Formula; Space group; Theory; Separation between oxygen and its 4th closest neighboring indium atom [Å]; O–In stretching force constant for the 4th nearest In atom [eV/Å²]
bixbyite In2O3; Ia-3; DFT (PBEsol); 2.23; 3.3